{"compound": "Co2Ni2Pt", "space_group": "C2/m", "method": "DFT (r2SCAN)", "EFG asymmetry parameter η at the Ni site": 0.34}
{"compound": "Ir3Rh4Fe2", "space_group": "C2/m", "method": "DFT (r2SCAN)", "EFG asymmetry parameter η at the Fe site": 0.43}
{"compound": "Au8V", "space_group": "I4/mmm", "method": "DFT (r2SCAN)", "EFG asymmetry parameter η at the V site": 0.01}
{"compound": "Pd2PtZn", "space_group": "P4/mmm", "method": "DFT (r2SCAN)", "EFG asymmetry parameter η at the Pd site": 0.57, "principal component of the electric field gradient at the platinum site [×10²¹ V/m²]": -5.58, "EFG asymmetry parameter η at the Pt site": 0.00}